- Si (Fd-3m), ordered alloy with Ge on 1 of 16 Si sites, neutral Si15Ge cell of symmetry F-43m, in shear on (111) along [11-2], other stresses relaxed: r²SCAN volume change (at 35% shear strain) -4.5 %, volume change (at 38.5% shear strain) -5.5 %, volume change (at 42% shear strain) -6.4 %, volume change (at 45.5% shear strain) -7.7 %